Calculated properties

(2×1) Si0.5Ge0.5(100) with one fluorine atom chemisorbed on each atom of the surface dimers, etch step F2(g) → F (on a further Si and a further Ge) + F (on a further Si), with the surface's Si-Ge parted (the first reaction of F2 near the Si-Ge dimer bond of (*GeF)(*Si)2SiF), near the site: one Ge that starts bonded to F at 1.75, Si at 2.40, Si at 2.47 and Ge at 2.44 Å, 1.22 nm² cell
functional: transition-state theory on RPBE//r2SCAN+rVV10
remark: r2SCAN+rVV10 missed its lab check on barriers; another bond may react more easily; one random arrangement of the alloy
base-10 logarithm of the reaction rate in s⁻¹ per unoccupied site, starting from the gaseous reactant at 1 Torr and 25 °C: -3.9
base-10 logarithm of the reaction rate in s⁻¹ per unoccupied site, starting from the gaseous reactant at 1 Torr and 250 °C: -1.1
base-10 logarithm of the reaction rate in s⁻¹ per unoccupied site, starting from the gaseous reactant at 1 Torr and 600 °C: 0.6

Si(100)-2×1 fully terminated by H–Si–Si–H dimers, reaction Si-H* + GaEt3 → Si-Et* + GaHEt2 (ligand's swap with surface hydrogen), 1.18 nm² cell
functional: r2SCAN+rVV10
transition-state shift in the cell's outward dipole with respect to the surface before the reaction step: 0.19 e Å
Hirshfeld (stockholder) charge of the reacting Si atom in the transition structure: 0.12 e
Hirshfeld (stockholder) charge of the reacting H atom in the transition structure: -0.09 e
Hirshfeld (stockholder) charge of the reacting Ga atom in the transition structure: 0.33 e
Hirshfeld (stockholder) charge of the reacting C atom in the transition structure: -0.14 e
net change over the step in the simulation cell's out-of-plane dipole (positive outwards, initial surface to final surface, any gas-phase product removed): 0.13 e Å

adsorbate-free NiO(100), etch step NF3(g) → F (on 1 Ni) + NF2 (on 1 Ni) (NF3 breaking its N-F bond), 1.38 nm² cell
functional: rev-vdW-DF2//r2SCAN+rVV10
remark: not checked against measurements; a spin crossing wasn't calculated; no Hubbard U
energy barrier from the adsorbed state: 0.04 eV
ΔETS (relative to the separated reactants): -0.37 eV
reverse reaction barrier: 1.44 eV
Ea,overall (largest rise from any state to a later one): 0.04 eV

β-Ga2O3 (010) surface without adsorbates, C atom (bonded to 3 H and N; one of 2 alike) of intact adsorbed SiMe3(NMe2), coverage 0.73 per nm²
functional: PBEsol ΔSCF on r2SCAN+rVV10 geometries
remark: its lab check passed, but had no case like this; the surface is metastable, as it has a lower form
EB(C 1s) (adsorbate-free surface E_vac = 0, calibrated to one experimental line): 291.54 eV

Ru(0001), with a quarter layer of O in hcp hollows (2×2), band of the antisymmetric deformation of CH3 bonded to Ru (mixed with the antisymmetric deformation of CH3 bonded to In; 2 modes per cell) at the reacting site after the step InMe3 → InMe2* + Me*, 1.0 nm² cell
functional: GGA-PBEsol
remark: not checked against measurements; another conformer than in r2SCAN+rVV10; the product may have lower forms
IR intensity per cell with the field normal to the surface: 0.0 km/mol

rutile TiO2, Mo substituting for Ti, charge -1, spin 3/2, about D2h symmetry, nucleus: Mo with 6 O at 2.05 to 2.06 Å, part of the defect and with the most spin
functional: HSE
remark: not checked against measurements
⁹⁵Mo nuclear quadrupole coupling constant: -1.97 MHz
asymmetry parameter of the electric-field-gradient (EFG) tensor: 0.40

Mn_1 on Cu(110)
functional: RPBE
remark: the same calculation in r2SCAN+rVV10 missed its lab check on metal adatoms
energy change on adsorbing an isolated atom on the surface (negative if bound): -2.437 eV

ScAl (#221), He diffusing interstitially, at the highest saddle for diffusion in three dimensions, He next to 1 Sc and 1 Al
functional: r²SCAN
closest He-Sc contact: 1.78 Å
closest He-Al contact: 2.27 Å
distance from He to the nearest ideal Sc lattice site: 1.36 Å
He jump distance: 2.38 Å

amorphous indium gallium zinc oxide with an atomic ratio of In:Ga:Zn = 3:2:1, Zn atom (bonded to 3 O; to 4 O without the defect; 2.55 Å from the defect) at an O vacancy holding one H (charge +1; as H on metal; the missing O was bonded to 1 In, 1 Ga and 2 Zn; nearest metals Ga at 1.9 Å, Zn at 2.3 Å, In at 2.5 Å, Zn at 2.6 Å and Ga at 3.2 Å)
functional: r²SCAN
remark: such values missed their lab check; a learned potential made the glass; includes a lasting rearrangement of the glass
C_Q(⁶⁷Zn): 54.2 MHz
EFG tensor asymmetry: 0.22

bare α-Fe2O3(01-12), reaction Fe* + Hhfac(g) → Fe(hfac)* + H* (on O) at a top Fe atom (originally bonded to 5 O), 1.35 nm² cell
functional: rev-vdW-DF2//r2SCAN+rVV10
remark: not checked against measurements
ligand uptake energy (negative = exothermic): -1.69 eV

HfO2 (Pca21), N on O's site next to Y on Hf's site, in its lowest form at each charge
functional: DD-r2SCAN
remark: not checked against measurements
(2+/+) CTL above the VBM: 1.98 eV
pressure coefficient of the (+2/+1) charge transition level with respect to the valence band edge: -1 meV/GPa
d(EC − ET)/dp, +2/+1 level: 12 meV/GPa

A-type La2O3, Ge substituting for La paired with Y substituting for La, charge +1, atom: Y with 6 O at 2.23 to 2.48 Å, part of the defect
functional: HSE06 ΔSCF on r2SCAN geometries
remark: such values missed their lab check, which had only other elements
Y 3d binding energy minus that of yttrium substituting for lanthanum in charge state 0: 0.13 eV

Al0.75Sc0.25N (wurtzite), O content 6.25% of anion sites, compensating cation vacancies 2.08% of cation sites, (0001) film at 0% biaxial strain, one quasi-random Al35Sc12N45O3 cell, uniform polarization reversal through the layered hexagonal structure
functional: r²SCAN
remark: the same calculation in r2SCAN+rVV10 missed its lab check; real films switch at far lower fields
ideal coercive field from the steepest point of the switching energy profile, forward: 28.7 MV/cm
intrinsic coercive field from the maximum slope of the switching path, backward: 27.2 MV/cm

gaseous InH3, name: indium trihydride
functional: G0W0@ωB97X-D3(BJ)//ωB97X-D3(BJ)
EB of occupied level 1 (numbered from the HOMO, degenerate levels grouped): 10.8 eV

intermediate of the gas-phase reaction CoCp(CO)2 + SiF(OSiH3)3 → CoF(CO)2 + Si(OSiH3)3(cyclo[CHCHCHCHCH]), singlet, with both the old and the new bonds; second reactant: a molecular model of a fluoride; surface modeled: silica
functional: ωB97X-D3(BJ)
r_Si–C (bond formed during the reaction): 1.92 Å
Si–C Mayer BO (bond made in the reaction): 0.90

Mo deposition on an Mo(110) substrate by thermal ALD with sequential exposures to Mo(CH2CHCHCH2)3 and then H2O, doses: 10 Pa for 2 s then 100 Pa for 10 s, with 5 s purges
functional: a mean-field microkinetic model on rev-vdW-DF2 (worse than guessing on published processes)
remark: this model missed its lab check; the precursor already loosens a ligand as it lands; the model has no sink for the precursor's carbon, so any that stays limits growth; saturation is unsure, as dense layers rebuild the surface; self-limited growth, with solid Mo2C favoured
net Mo growth per cycle at 400 °C: 0.58 atoms/nm²

amorphous indium gallium zinc oxide with an atomic ratio of In:Ga:Zn = 2:1:3, In atom (with a share of the trapped electrons; neighbours O at 2.07, 2.11, 2.21 and 2.64 Å; nearest metal In at 2.74 Å; 3.52 Å from the defect) at interstitial H (charge -1; as a hydroxyl; nearest metals Zn at 2.4 Å, Zn at 2.5 Å, Ga at 2.5 Å, In at 2.8 Å and Ga at 3.0 Å)
functional: LAK ΔSCF on r2SCAN geometries
remark: not checked against measurements; a learned potential made the glass; metals trap two of the electrons, and in HSE06 such forms are almost never as stable as charge +1; includes a lasting rearrangement of the glass; without the cell's charged background, about 0.2 eV higher per unit of positive charge
In 3d binding energy relative to the average for indium in the defect-free film: -0.16 eV

hydrogen-terminated germanium (110) with one Ge-H bond per top-layer atom, etch step (*Ge)(*GeH)2Ge• + PF5(g) → (*Ge)(*GeH)2GeF + PF4(g) (the dangling bond taking F from PF5), 1.36 nm² cell
functional: r2SCAN+rVV10
length of the newly formed Ge–F bond in the product: 1.78 Å

amorphous In-Ga-O with In:Ga = 2:1, Ga atom (bonded to 5 O; 3.75 Å from the defect) at interstitial H (charge -1; as H on metal; nearest metals Ga at 1.7 Å, In at 1.9 Å, In at 2.9 Å, In at 3.2 Å and Ga at 3.6 Å)
functional: LAK on r2SCAN geometries
remark: such values missed their lab check; a learned potential made the glass; usually not the lowest form at this charge; the sign means little, as η is near 1
⁷¹Ga NMR quadrupolar coupling parameter C_Q: 13.6 MHz

wurtzite ZnO (P63mc), Ag on Zn's site next to a vacancy of Zn, charge +1, spin 1, about C1 symmetry, nucleus: O with 3 Zn at 2.02 to 2.03 Å, 3.65 Å from the atom with the most spin
functional: r2SCAN on HSE06 geometries
remark: the ground state is unsure
¹⁷O quadrupole coupling constant: -5.83 MHz
atomic spin population (Voronoi partitioning): 0.521 electrons

CoCl2(10-14), reaction Co* + 2 Cl* + Hdmae(g) → Co vacancy + CoCl(dmae)(g) + HCl(g) (dmae = 2-dimethylaminoethoxide) at a top Co atom (originally bonded to 5 Cl), 1.49 nm² cell
functional: rev-vdW-DF2//r2SCAN+rVV10
remark: r2SCAN+rVV10 missed its lab check on which materials etch; its electronic state is in doubt
energy of the overall reaction per atom removed: 1.98 eV

gas-phase ion-pair formation e⁻ + BMe2(acac) → BMe2⁺ + acac⁻ + e⁻, acac: acetylacetonato
functional: ωB97M-V//ωB97X-D3(BJ)
remark: not checked against measurements
Eth (thermochemical, 0 K): 8.82 eV

pristine Al(111), C atom (in C4H10AlO; bonded to 3 H and Al) of the adsorbed product of the step AlMe2(OiPr) → AlMe(OiPr)* + Me*, coverage 0.91 per nm²
functional: r2SCAN+rVV10
remark: the product may have lower forms
bond distance R(C–H): 1.09 Å
bond distance R(C–Al): 1.95 Å
height relative to the topmost heavy atom of the surface before adsorption: 3.9 Å

gaseous Ru(dmpd)(NH2), dmpd: 2,4-dimethylpentadienyl
functional: ωB97X-D3(BJ)
magnitude of the dipole moment: 1.37 D